HSE06 predicts that ordered W₀.₅Mo₀.₅O₃ [P1̄, triclinic] has a calculated lowest direct bandgap of 3.03 eV.